Compound; Symmetry; Method; Mean density of states in a window of roughly ±0.2 eV centred on EF [states/eV per atom]; Spin polarization near the Fermi level [%]; Largest single-site spin moment (m_max) [μ_B]
trigonal Mn2Ga2Si (manganese gallium silicide); P-3m1; HSE06 hybrid DFT; 0.518; -63.44; 3.136